HSE06 on r2SCAN geometries gives a Zn atom (bonded to 3 O; to 4 O without the defect; 3.18 Å from the defect) at interstitial H (charge -1; as a hydroxyl; nearest metals In at 2.5 Å, In at 2.5 Å, In at 2.7 Å, Zn at 2.8 Å and Zn at 2.8 Å) in a-InGaZnO4 (cooling rate 3 K/ps) (remark: such values missed their lab check; a learned potential made the glass; it may ionize in a larger cell; metals trap two of the electrons, and in HSE06 such forms are almost never as stable as charge +1; includes a lasting rearrangement of the glass) a ⁶⁷Zn NQCC (C_Q) of 47.9 MHz.

HSE06 on r2SCAN geometries predicts that a Zn atom (bonded to 4 O; 3.93 Å from the defect) at interstitial H (charge -1; as a hydroxyl; nearest metals Ga at 2.3 Å, Zn at 2.4 Å, Zn at 2.5 Å, Zn at 2.5 Å and In at 3.1 Å) in a-In–Ga–Zn–O with cation ratio In:Ga:Zn = 1:1:2 (remark: such values missed their lab check; a learned potential made the glass; it may ionize in a larger cell; metals trap two of the electrons, and in HSE06 such forms are almost never as stable as charge +1) has a ⁶⁷Zn NQCC (C_Q) of 22.1 MHz.